First-principles data

According to r²SCAN, Si substituting for Al at the Σ11 (113)[1-10] symmetric tilt grain boundary in L12 Al3Sc (GB solute coverage = 1.81 atoms nm⁻²) has a minimum Si–Al separation of 2.78 Å, a minimum Si–Sc separation of 2.80 Å, a Bader charge on the silicon solute of -1.63 e and an additional expansion perpendicular to the boundary plane vs. the clean boundary of -0.01 Å. At the ωB97M-V//ωB97X-D3(BJ) level, cleavage of the Te(SH)–SH bond in gas-phase Te(SH)2 (remark: not checked against measurements) shows a bond dissociation energy at 0 K of 2.15 eV. According to r²SCAN, InP (F-43m) (in compression along [100], other stresses relaxed) has a d_min(In–P) at peak stress (neighbor pairs of the unstrained lattice) of 2.57 Å and a largest separation of initially neighbouring indium and phosphorus atoms at the highest stress reached of 2.57 Å. According to PBE0-D3(BJ)//ωB97X-D3(BJ), the gas-phase dissociation MnCp(OH) → MnCp + OH (remark: not checked against measurements) has a bond dissociation energy at 0 K of 4.03 eV. At the PBE0-D3(BJ) on r²SCAN+rVV10 geometries level, the reaction Al-O + H2O → Al-OH + H-O of one molecule with one Al-O bond in non-crystalline Al2O3 (a single typical 1.95 Å bond between the attacked Al (bound to 5 O) and the leaving O (bound to 3 Al, angles to the bond 98° and 121°)) (remark: not checked against measurements; a learned potential made the glass; other bonds change too; the search is unsure in glasses with a metal; includes a lasting rearrangement of the glass) shows an encounter complex energy relative to the infinitely separated molecule and glass of -0.18 eV. At the RPBE//rev-vdW-DF2 level, the surface reaction cyclo[C(C)CCCHCHCH](a) → CCCHCHCHCC(a) on the Ru(10-15) facet (remark: not checked against measurements) shows an energy of reaction with all species adsorbed separately of -0.37 eV. According to optB88-vdW//r²SCAN+rVV10, the reaction MoO2Cl2 → MoO2Cl* + Cl* at a full inhibitor layer of 3-hexyne (bound by hexyne → C6H9* + ½ H2; 3.0 per nm²) on clean (111) surface of platinum (cell footprint 1.67 nm²) (remark: not checked against measurements) has a reaction energy to the adsorbed products, relative to the separated reactants of 1.16 eV. According to HSE06-D3(BJ)//r²SCAN+rVV10, bis(cyclopentadienyl)dihydridomolybdenum adsorbed on a full inhibitor layer of acetylacetone (enol) (bound by Hacac + NH2* → C5H7O2* + NH3; 3.4 per nm²), less one molecule per cell, on non-crystalline Si3N4 with 4.3 surface NH2 and 4.3 surface NH per square nanometer (cell footprint 1.16 nm²) (remark: not checked against measurements; one patch of a glass that a learned potential made; the slab has a lower form) has a molecular ΔE_ads (negative for binding) of -0.77 eV. According to rev-vdW-DF2, Ta(NH3)F2 adsorbed on the N termination of epsilon-TaN(10-11) has a net Bader charge of the adsorbate of 0.55 e, a work function change upon adsorption at one adsorbate per 1.12 nm² of -0.25 eV and an upper end of the adsorbate's harmonic vibrational spectrum of 3412 cm⁻¹. At the r²SCAN-D4//ωB97X-D3(BJ) level, I⁻ formation from gaseous SiHBrI2 by electron-induced ion-pair dissociation, leaving SiHBrI⁺ (remark: not checked against measurements) shows a thermochemical threshold E_th(0 K) of 7.50 eV. According to RPBE, F_Si in RuSi (Pm-3m, cubic) (remark: not checked against measurements; may not be converged with the cell's size) has a defect formation energy relative to the lowest-energy F site at the Ru-rich limit where a native defect becomes spontaneous of 0.00 eV, a defect formation energy relative to the lowest-energy F site at the Si-rich limit where a native defect becomes spontaneous of 1.45 eV and a relative formation energy of F (most stable site = 0) at chemical potentials midway between the two limits of 0.21 eV. According to rev-vdW-DF2, the elementary step CH3C(CH)OH* + * → CH2C(CH)OH* + H* on Ni(111) has a length of the breaking C-H bond in the transition state of 1.50 Å, an abs(ν_imag) at the TS, rigid slab of 945 cm⁻¹, a total net Bader charge of the adsorbed species in the TS geometry of -0.40 e and a ZPE correction to the forward barrier of -0.16 eV. At the ωB97M-V//ωB97X-D3(BJ) level, the gas-phase dissociation InCl2(StBu)⁺ → InCl(StBu)⁺ + Cl (remark: not checked against measurements) shows an energy of dissociation at 0 K of 1.95 eV. According to PBE0-D3(BJ), the gas-phase reaction Sc(OiPr)3 + NH3 → Sc(NH2)(OiPr)2 + iPrOH has a magnitude of the imaginary frequency at the transition state of 651 cm⁻¹, a N-H distance of the breaking bond at the TS of 1.457 Å, a Sc-O distance of the breaking bond at the TS of 2.131 Å, a R_TS(O-H) for bond formation of 1.117 Å and a R_TS(Sc-N) for bond formation of 2.147 Å. At the r²SCAN level, wurtzite AlN with Zn on 12.5% of the cation sites and Mo on 4.17% of the cation sites (stress-free, one quasi-random Al40Zn6Mo2N48 cell) (remark: the same calculation in r2SCAN+rVV10 missed its lab check) shows an ε∞ (E ⊥ c) of 4.97 and an ε_∞,∥ of 5.46. According to r²SCAN+rVV10//rev-vdW-DF2, IrCp(CO) adsorbed on Si-terminated IrSi(011) (axes b < a < c) (remark: the same calculation in rev-vdW-DF2 missed its lab check; some starts fell apart, so it may be short-lived) has a formation energy referenced to solid Ir and gas-phase CH4, H2O and H2 of 7.19 eV. According to HSE, a Hf atom (bonded to 1 H at 1.98 Å and 6 O at 2.03 to 2.30 Å; bonded to the added H; 5.7 Å into the amorphous HfO2 from the interface) at interstitial H (charge -1; 4.2 Å into the amorphous HfO2 from the interface) in a stack of all-amorphous HfO2-on-Al2O3 stack (remark: one small model of the interface; includes a wider rearrangement of the stack) has a ground-state Hf partial charge from intrinsic atomic orbitals of 1.42 e. At the PBEsol on r²SCAN geometries level, copper in place of an tungsten atom in amorphous W64B20N16 (average over sites) (remark: not checked against measurements; a learned potential made the glass) shows a substitutional energy with respect to bulk copper and bulk tungsten of 0.84 eV. According to RPBE, the Ti adatom on the mixed Si/Ti-terminated Ti5Si3(10-11) surface (Mn5Si3 structure) (bulk-truncated surface, most stable termination) (remark: the same calculation in r2SCAN missed its lab check on pure metals' adatoms; uses lower magnetic states in which it wasn't relaxed; the path runs obliquely to this direction) has a diffusion barrier E_m along [010] of 1.22 eV, an activation energy for diffusion along [010] (formation + migration), stoichiometric crystal at 300 °C of 1.49 eV, a migration energy E_m for motion across [010] of 1.22 eV and a ΔE_f + ΔE_m for diffusive transport perpendicular to [010], stoichiometric crystal at 300 °C of 1.49 eV. At the r²SCAN-D4//ωB97X-D3(BJ) level, gaseous WO (name: tungsten monoxide) (remark: not checked against measurements; includes a large, rough spin-orbit shift) shows an anion vertical electron detachment energy (VEDE) of 1.27 eV. According to transition-state theory on optB88-vdW//r²SCAN+rVV10, the reaction C6H11O* + H* → C6H12O at a full inhibitor layer of 3-hexyne (bound by hexyne + H* → C6H11*; 2.5 per nm²) on amorphous HfO2 with 6.7 OH/nm² (cell footprint 1.19 nm²) (remark: r2SCAN+rVV10 missed its lab check on layers' densities and losses; one patch of a glass that a learned potential made) has a log10(r_net / s⁻¹) per site at 150 °C, competing reactions neglected of -1.3, a log10(r_net / s⁻¹) per site at 250 °C, competing reactions neglected of 2.6, a log10(r_net / s⁻¹) per site at 350 °C, competing reactions neglected of 5.2 and a log10(r_net / s⁻¹) per site at 450 °C, competing reactions neglected of 7.1. According to DD-RSH-CAM, Si on Cd's site in wurtzite CdSe (P63mc) has a d_NN(Si–Se) at q = +2 of 2.30 Å, a silicon displacement from the lattice site in the +2 charge state of 0.01 Å, a d_NN(Si–Se) at q = 0 of 2.57 Å and a silicon displacement from the lattice site in the 0 charge state of 0.11 Å. According to r²SCAN ΔSCF, an O atom (neighbours In at 2.05 Å (which has 5 O), In at 2.11 Å (5 O), In at 2.14 Å (4 O); 3.02 Å from the defect) at an O vacancy (charge 0; the missing O was bonded to 1 In and 2 Ga; nearest metals In at 1.6 Å, Ga at 1.7 Å, Ga at 2.9 Å, In at 3.1 Å and Zn at 3.4 Å) in amorphous mixed oxide of indium, gallium and zinc in the atomic proportions 1:2:1 (remark: not checked against measurements; a learned potential made the glass; includes a lasting rearrangement of the glass) has an O 1s binding energy relative to the average for oxygen in the defect-free film of -1.14 eV. According to LAK on r²SCAN geometries, an In atom (bonded to 6 O; 3.03 Å from the defect) at interstitial H (charge +1; as a hydroxyl; nearest metals In at 2.5 Å, In at 2.6 Å, In at 2.7 Å, In at 2.9 Å and In at 3.0 Å) in amorphous In-Zn oxide (In:Zn = 5:1) (remark: such values missed their lab check, which had only other elements; a learned potential made the glass) has a ¹¹⁵In C_Q of 216 MHz.